DFT results

- beta-MoB: DFT-r2SCAN (remark: not checked against measurements) open-sheet share of the Fermi surface area 94 %, closed electron pocket share of the Fermi surface area 6 %
- gaseous IrMe2, name: dimethyliridium: r2SCAN-D4//ωB97X-D3(BJ) (remark: not checked against measurements) VIE 7.85 eV, IP_ad 7.80 eV, vertical electron affinity EA_v 0.92 eV
- amorphous In-Zn mixed oxide with a molar In-to-Zn ratio of 1:1, In atom (neighbours O at 2.04, 2.11, 2.12, 2.27 and 2.40 Å; nearest metal Zn at 3.27 Å; 5.8 Å from the defect) at an O vacancy (charge +1; the missing O was bonded to 1 In and 3 Zn; nearest metals In at 1.8 Å, Zn at 1.9 Å, Zn at 2.2 Å, Zn at 2.6 Å and Zn at 3.3 Å): HSE06 on r2SCAN geometries (remark: a learned potential made the glass; it may ionize in a larger cell; this form is never the stable one in HSE06) s contribution to the local spin moment in the PAW sphere 0.002 electrons, l = 1 projected spin population in the atom's PAW augmentation sphere 0.000 electrons, n_d↑ − n_d↓ in the atom's PAW sphere 0.000 electrons
- amorphous InGaZnO4 (cooled at 3 K/ps), mean spectrum of 8 random O atoms, defect-free, quenched sample 2, 1 eV broadening, energy scale calibrated to ZnO's measured peak: r2SCAN with a full core hole (remark: such values missed their lab check; a learned potential made the glass) onset energy of the oxygen K-edge NEXAFS spectrum at the 0.25 Mb level 531.95 eV, centroid energy of the O K-edge absorption spectrum between 528 and 548 eV 538.36 eV, O K-edge NEXAFS peak position (1st of 2) 534.1 eV, position of the 2nd of 2 oxygen K-edge absorption peaks 537.9 eV
- clean (100)-oriented TiN surface, surface Ti atom (bonded to 5 N, and to C of the adsorbate; 0.1 Å above the adsorbate-free surface's top heavy atom) beside intact adsorbed W(CO)6, areal coverage of 0.86 per square nanometer: r2SCAN ΔSCF on r2SCAN+rVV10 geometries (remark: its lab check passed, but had no case like this; its calibration, in a metal, may not carry over) Ti 2p3/2 XPS peak position on a Fermi-referenced binding-energy scale calibrated with one measured line 454.70 eV
- the gas-phase dissociative electron attachment e⁻ + Hf(NH2)(NMe2)3 → Hf(NMe2)3 + NH2⁻: r2SCAN-D4//ωB97X-D3(BJ) (remark: not checked against measurements) 0 K thermochemical threshold energy 3.87 eV
- methylated amorphous SiO2 (a model of SiOCH), with 2.8 Si-CH3 and 1.4 OH per nm², reaction O-H* + Ru(EtCp)(dmpd) → O-Ru(EtCp)* + Hdmpd (Ru(EtCp)(dmpd) = (2,4-dimethylpentadienyl)(ethylcyclopentadienyl)ruthenium) at a full inhibitor layer of acetic acid (bound by AcOH + OH* → C2H3O2* + H2O; 0.7 per nm²), 1.45 nm² cell: r2SCAN+rVV10 (remark: one patch of a glass that a learned potential made; the slab may have a lower form) q_Bader of the reacting O atom at the transition state -1.43 e, q_Bader of the reacting H atom at the transition state 0.47 e, q_Bader of the reacting Ru atom at the transition state 0.81 e, q_Bader of the reacting C atom at the transition state -0.18 e
- TS for the gas-phase reaction of HF with cyclo[CH₂SiH₂CH₂SiH₂] to give CH₃SiH₂CH₂SiH₂F, singlet path; second reactant: a molecular model of a carbosilane ring of two Si; surface modeled: a low-k organosilicate: ωB97X-D3(BJ) imag. freq. (abs. value) 961 cm^-1, H–Si distance for the extra bond between the two reactants 1.84 Å, Mayer bond order of the additional H–Si bond between the two reactants 0.15, Hirshfeld charge of the first reactant fragment -0.12 e
- Si(100)-(2×1) slab fully H-capped at the dimers, one H per dimer atom, etch step (*Si)SiF3 → *SiF + SiF2(g) (SiF2 leaving; once the site has reacted with 2 HF), periodic surface cell, 1.18 nm² in area: transition-state theory on rev-vdW-DF2//r2SCAN+rVV10 (remark: r2SCAN+rVV10 missed its lab check on barriers) lg(k/s⁻¹) for passage over the barrier at 25 °C -18.4, lg(k/s⁻¹) for passage over the barrier at 250 °C -4.7, lg(k/s⁻¹) for passage over the barrier at 600 °C 2.6
- gaseous ZnH(OtBu), name: (tert-butoxo)hydridozinc: r2SCAN-D4//ωB97X-D3(BJ) (remark: not checked against measurements; the ion is at best metastable) adiabatic electron affinity 0.01 eV, negative-ion vertical detachment energy 1.18 eV
- ZrCl₄ adsorbed on the clean m-HfO₂(1̄11) surface, intact molecule, surface coverage 0.76 nm^-2: r2SCAN+rVV10 (remark: not checked against measurements; partly dissociated, with a bond stretched by over 18%) energy of adsorption, negative when adsorption is favorable -3.50 eV
- reaction Ru(EtCp)(dmpd)* + O* → Ru(CH3C(CH)CHC(CH2)CH3)(EtCp)* + OH* on Ru(0001) precovered with 7.5 O per nm², 1.59 nm² cell, dmpd: 2,4-dimethylpentadienyl: RPBE//rev-vdW-DF2 (remark: the clean surface's cell may differ in width) transition-state energy relative to that on the clean surface, both referenced to the gas phase 0.33 eV
- bare (100) face of W, one impact of a neutral 15 eV He atom, incident along the normal, on a line that passes 1.36 Å from W at the top and 1.23 Å from W 1.5 Å below the top, slab at 0 K, at the moment of the greatest force on the projectile: PBEsol on r2SCAN geometries (remark: not checked against measurements; one trajectory, not a mean) potential energy referenced to the undisturbed surface and a distant projectile 10.92 eV
- an isolated pair of neutral Rh and Au atoms, lowest electronic state found, classical scattering by the repulsive part of the potential, by centre-of-mass energy: scalar-relativistic r2SCAN (remark: not checked against measurements) transport cross section at 100 eV 5.30 Å², transport cross section at 300 eV 3.49 Å², transport cross section at 1000 eV 2.06 Å², transport cross section at 3000 eV 1.17 Å²
- a-HfO₂/a-In₃GaZn₂O₈ interface with a nearby oxygen vacancy, 5.1 Å into the amorphous HfO2 from interface 1, total charge +2, reaction: H in the O vacancy + H on a nearby anion → the vacancy + H2: HISS (remark: one path at one site in one model; not checked against measurements) reverse barrier 0.61 eV
- Br/Cu(110) with 16.7 Br atoms nm⁻² adsorbed on the originally clean surface, reaction Br(g) → Br(surface), periodic surface cell, 0.72 nm² in area: RPBE//r2SCAN+rVV10 (remark: r2SCAN+rVV10 missed its lab check; a rebuilt layer, which a real surface needn't reach) average reaction energy from zero to this coverage -1.98 eV